First-principles data

At the r2SCAN level, the Mössbauer signal from 119Sn nuclei in Ba₂Pt₂In₃Sn (space group Cm) shows a δIS (Sn, rel. to CaSnO₃ or SnO₂) of 1.94 mm/s, a quadrupole splitting ΔEQ of Sn of -0.71 mm/s, an EFG Vzz (Sn) of 8.37 ×10²¹ V/m² and an asymmetry parameter of the electric field gradient at Sn of 0.34. According to r2SCAN, the Mössbauer signal from 119Sn nuclei in SnNb₂F₁₁ (space group Ibam) has a δIS (Sn, rel. to CaSnO₃ or SnO₂) of 4.77 mm/s, a quadrupole splitting ΔEQ of Sn of 0.12 mm/s, an EFG Vzz (Sn) of -1.39 ×10²¹ V/m² and an asymmetry parameter of the electric field gradient at Sn of 0.18. According to r2SCAN, the Mössbauer signal from 119Sn nuclei in BaCo₂Sn₂O₇ (space group C2/m) has a δIS (Sn, rel. to CaSnO₃ or SnO₂) of 0.11 mm/s, a quadrupole splitting ΔEQ of Sn of 0.40 mm/s, an EFG Vzz (Sn) of -4.78 ×10²¹ V/m² and an asymmetry parameter of the electric field gradient at Sn of 0.02. According to r²SCAN+rVV10, the Mössbauer signal from 119Sn nuclei in La₂In₃SnTe₆ (space group C2/m) has a δIS (Sn, rel. to CaSnO₃ or SnO₂) of 3.49 mm/s, a quadrupole splitting ΔEQ of Sn of 0.19 mm/s, an EFG Vzz (Sn) of -2.03 ×10²¹ V/m² and an asymmetry parameter of the electric field gradient at Sn of 0.93. According to r²SCAN+rVV10, the 119Sn Mössbauer spectrum of Ba2Au4SnSb3 (space group P-4m2) has a δIS (Sn, rel. to CaSnO₃ or SnO₂) of 2.38 mm/s, a quadrupole splitting ΔEQ of Sn of 1.48 mm/s, an EFG Vzz (Sn) of -17.8 ×10²¹ V/m² and an asymmetry parameter of the electric field gradient at Sn of 0.00. At the r2SCAN level, the 119Sn Mössbauer spectrum of La3Pd4Sn4 (space group Immm) shows a δIS (Sn, rel. to CaSnO₃ or SnO₂) of 1.87 mm/s, a quadrupole splitting ΔEQ of Sn of -0.66 mm/s, an EFG Vzz (Sn) of 7.79 ×10²¹ V/m² and an asymmetry parameter of the electric field gradient at Sn of 0.37. According to r2SCAN, the Mössbauer signal from 119Sn nuclei in HfFeCoSn (space group F4̄3m) has a δIS (Sn, rel. to CaSnO₃ or SnO₂) of 1.18 mm/s, a quadrupole splitting ΔEQ of Sn of 0.12 mm/s, an EFG Vzz (Sn) of -1.47 ×10²¹ V/m² and an asymmetry parameter of the electric field gradient at Sn of 0.00. At the r2SCAN level, the Mössbauer signal from 119Sn nuclei in ZnSn (space group P6₃/mmc) shows a δIS (Sn, rel. to CaSnO₃ or SnO₂) of 2.51 mm/s, a quadrupole splitting ΔEQ of Sn of -0.35 mm/s, an EFG Vzz (Sn) of 4.25 ×10²¹ V/m² and an asymmetry parameter of the electric field gradient at Sn of 0.00. According to r²SCAN+rVV10, the Mössbauer signal from 119Sn nuclei in SrSnSb (space group Cmcm) has a δIS (Sn, rel. to CaSnO₃ or SnO₂) of 2.48 mm/s, a quadrupole splitting ΔEQ of Sn of -1.05 mm/s, an EFG Vzz (Sn) of 12.4 ×10²¹ V/m² and an asymmetry parameter of the electric field gradient at Sn of 0.41. At the r2SCAN level, the Mössbauer signal from 119Sn nuclei in Sc₃ZrSn₂ (space group Cmmm) shows a δIS (Sn, rel. to CaSnO₃ or SnO₂) of 1.74 mm/s, a quadrupole splitting ΔEQ of Sn of -0.43 mm/s, an EFG Vzz (Sn) of 4.98 ×10²¹ V/m² and an asymmetry parameter of the electric field gradient at Sn of 0.48. According to r2SCAN, the Mössbauer signal from 119Sn nuclei in Na₂AuSn₃ (space group P6₃/mmc) has a δIS (Sn, rel. to CaSnO₃ or SnO₂) of 2.12 mm/s, a quadrupole splitting ΔEQ of Sn of 0.82 mm/s, an EFG Vzz (Sn) of -9.95 ×10²¹ V/m² and an asymmetry parameter of the electric field gradient at Sn of 0.02. According to r²SCAN+rVV10, the Mössbauer signal from 119Sn nuclei in FeSn₃Te (space group Pm3̄m) has a δIS (Sn, rel. to CaSnO₃ or SnO₂) of 2.70 mm/s, a quadrupole splitting ΔEQ of Sn of 4.72 mm/s, an EFG Vzz (Sn) of -57.0 ×10²¹ V/m² and an asymmetry parameter of the electric field gradient at Sn of 0.00.